Computed values

* CdZnSn2O6 (R3): r²SCAN G 81 GPa, Young's modulus 212 GPa
* CuBe2AlTe4 (No. 121): r²SCAN+rVV10 G 34 GPa, Young's modulus 85 GPa
* Cr2VBO6 (No. 33): r²SCAN G 114 GPa, Young's modulus 290 GPa
* NiIn3 (No. 129): r²SCAN G 22 GPa, Young's modulus 59 GPa